DFT results

Task: estimate the r2SCAN on HSE06 geometries result for the S_C–S_C complex in 4H-SiC (4H polytype, charge +1, spin 1/2, on the hexagonal site of C and the quasi-cubic site of C, about Cs symmetry, nucleus: C with 4 Si at 1.88 to 1.89 Å, 3.56 Å from the atom with the most spin, mean of 2 alike) (remark: in a test radical the isotropic part was over 25% off the all-electron value).
Answer: isotropic HFCC for ¹³C 25.5 MHz and axial component b of the carbon-13 hyperfine tensor (A∥ = a + 2b) 0.24 MHz

Task: estimate the HSE06 result for the C_i–Be_C complex in diamond (C) (charge -1, spin 1/2, about C1 symmetry, nucleus: C with 3 C at 1.25 to 1.45 Å and 1 Be at 1.82 Å, part of the defect, 1.25 Å from the atom with the most spin) (remark: this charge is never the stable one).
Answer: isotropic HFCC for ¹³C -29.3 MHz, axial component b of the carbon-13 hyperfine tensor (A∥ = a + 2b) -7.27 MHz, net spin within the atom's Voronoi cell -0.034 electrons, local s-channel spin population (PAW-sphere projection) -0.005 electrons and Np↑ − Np↓ in the atom's PAW sphere -0.042 electrons